Computed values

[rev-vdW-DF2] NH₂/NH-terminated β-Si₃N₄(0001) (6.0 NH₂ nm⁻², 6.0 NH nm⁻²), band of the rock of NH2 bonded to Si (7 modes per cell) at the reacting site before the step N-H* + MoF6 → N-MoF5* + HF, in-plane cell area of 1.5 nm² (remark: not checked against measurements): surface-normal component of the infrared intensity per cell = 6.2 km/mol
[r2SCAN+rVV10] clean Si(001)-(2×1) surface, band of the bend of SiH bonded to three Si (2 modes per cell) at the reacting site after the step SiHCl3(g) → SiCl3* + H* (at the two atoms of one dimer (bare Si and bare Si)), in-plane cell area of 2.4 nm² (remark: not checked against measurements; this method's intensities are noisy on Si and Ge, and weak ones by twofold or more; the product may have lower forms): surface-normal component of the infrared intensity per cell = 0.7 km/mol
[DFT (PBEsol)] a-SiO₂ terminated by OH at an areal density of 4.1 nm⁻², band of the O-H stretch of weakly hydrogen-bonded OH bonded to Si (3 modes per cell) at the reacting site after the step O-H* + HfCl4 → O-HfCl3* + HCl, in-plane cell area of 1.5 nm² (remark: not checked against measurements; one small patch, and a learned potential made the glass; the product may have lower forms): surface-normal component of the infrared intensity per cell = 300 km/mol
[r2SCAN+rVV10] (1̄11) facet of monoclinic HfO₂ hydroxylated to 2.3 terminal and 2.3 bridging OH sites per nm², band of the O-H stretch of OH bonded to Hf (one mode per cell) at the reacting site before the step O-H* + WF6 → O-WF5* + HF, in-plane cell area of 1.3 nm² (remark: not checked against measurements): surface-normal component of the infrared intensity per cell = 13 km/mol